Formula  Case  Method  Remark  Reaction energy for uptake of the ligand [eV]
fluorinated m-HfO2(-111) with 18.3 F/nm²  reaction Hf(OCH3)* + F* + Si(CH3)3(OCH3)(g) → Hf(OCH3)2* + SiF(CH3)3(g) at a top Hf atom (originally bonded to already come out onto the surface, 6.3 Å from its site, and has 6 F), after surface restructuring, in a cell of 1.31 nm²  HSE06-D3(BJ)//r2SCAN+rVV10  not checked against measurements; includes a rearrangement of the surface; the surface has many rebuilt forms, and lower ones may exist; the surface is metastable, as it has a lower form  -0.36